Simulation summary

Compound & Theory & Remark & Result \\
\hline
a-Zr0.28Hf0.27La0.23Ti0.22O1.885 & r²SCAN with HSE06's shift & a learned potential made the glass & computed band gap energy by the Tauc method 4.49 eV; refractive index at 633 nm 2.161 \\
a-Ta0.69Hf0.15La0.05Te0.11O2.32 & r²SCAN with HSE06's shift & a learned potential made the glass & computed band gap energy by the Tauc method 4.39 eV; refractive index at 633 nm 2.082 \\
a-As40P15S45 & r²SCAN with HSE06's shift & a learned potential made the glass; this method failed a lab check: Tauc gap, between like materials & computed band gap energy by the Tauc method 1.65 eV \\
a-Zn0.44Si0.3W0.2In0.06O1.73 & r²SCAN with HSE06's shift & a learned potential made the glass & computed band gap energy by the Tauc method 4.43 eV; refractive index at 633 nm 1.802 \\
amorphous Sb50As15Te35 & r²SCAN with HSE06's shift & a learned potential made the glass; this method failed a lab check: Tauc gap, between like materials & computed band gap energy by the Tauc method 0.448 eV \\
amorphous Si87Zr13 oxynitride with 57% N & r²SCAN with HSE06's shift & a learned potential made the glass & computed band gap energy by the Tauc method 3.62 eV; refractive index at 633 nm 1.949 \\
a-La0.44Hf0.25Pb0.2Si0.11O1.58 & r²SCAN with HSE06's shift & a learned potential made the glass & computed band gap energy by the Tauc method 3.62 eV; refractive index at 633 nm 2.087 \\
amorphous Ge50Se36S14 & r²SCAN with HSE06's shift & a learned potential made the glass; this method failed a lab check: Tauc gap, between like materials & computed band gap energy by the Tauc method 0.823 eV \\